First-principles data

When Al2 Ru1 Ti1 (Fm-3m, No. 225) is calculated with PET-OMat-S (machine-learned potential), the lowest optical-branch frequency at the BZ center (negative for an imaginary mode) is 113.9 cm⁻¹.
We ran DFT-PBEsol on Ir1 Li1 Se2 (R-3m, No. 166) ((11-20) in-plane biaxial strain of +1.5%) and found that its lowest optical-branch frequency at the BZ center (negative for an imaginary mode) is 49.32 cm⁻¹.
We ran DFT-PBEsol on Gd1 Na1 Se2 (R-3m, No. 166) ((0001) in-plane biaxial strain of -2.4%) and found that its lowest optical-branch frequency at the BZ center (negative for an imaginary mode) is 111.8 cm⁻¹.
We ran DFT (r2SCAN) on Ir1 Nb3 Pd2 (P4/mmm, No. 123) and found that its lowest optical-branch frequency at the BZ center (negative for an imaginary mode) is 72.19 cm⁻¹.
We ran DFT (r2SCAN) on Cd3Mn3S2Se4 (P-3m1) (remark: not the ground state) and found that its lowest optical-branch frequency at the BZ center (negative for an imaginary mode) is 40.51 cm⁻¹.
We ran PET-OMat-S (machine-learned potential) on Al2 In2 P1 Sb3 (R3m, No. 160) ((0001) in-plane biaxial strain of -1%) and found that its lowest optical-branch frequency at the BZ center (negative for an imaginary mode) is 27.26 cm⁻¹.
We ran DFT (r2SCAN) on Cd5 Hg1 S2 Te4 (P3m1, No. 156) and found that its lowest optical-branch frequency at the BZ center (negative for an imaginary mode) is 16.08 cm⁻¹, its orientation-averaged phonon thermal conductivity at 300 K is 1.417 W/(m·K), its κph(300 K) perpendicular to the c axis is 1.609 W/(m·K) and its average lattice thermal conductivity of the isotopically pure crystal at 300 K is 1.427 W/(m·K).
When Cd1 Mg1 S3 Sn1 (P3m1, No. 156) ((11-20) in-plane biaxial strain of +1%) is calculated with DFT (r2SCAN), the lowest optical-branch frequency at the BZ center (negative for an imaginary mode) is 48.55 cm⁻¹.